Calculated properties

We ran MACE-MPA-0 (machine-learned potential) on C49 titanium disilicide (uniaxial strain ε = -2% along [010]) and found that its energy relative to the unstrained cell is 3.484 meV/atom and its uniaxial stress, positive in tension is -3.927 GPa.